First-principles data

Within HSE06 hybrid DFT, F-43m GaAs(110) on I-42d ZnSnP2(110) (remark: not checked against measurements) is found to have a valence band offset of the film with respect to the substrate of 0.32 eV and a conduction band offset of the film with respect to the substrate of -0.06 eV. In the lab, the interface of GaAs with ZnSnP2 shows a valence band offset of 0.13 eV (GaAs's edge is the higher) and a conduction band offset of 0.03 eV (in size, staggered gaps). Sr0.5Pb0.5Sn0.5Ti0.5O3/BiScO3 on PbTiO3(001) was studied in a dielectric-dependent hybrid + SOC, where its valence band offset of the first layer with respect to the second layer equals -0.211 eV, its computed band gap E_g of the first layer equals 3.807 eV and its computed band gap E_g of the second layer equals 3.612 eV.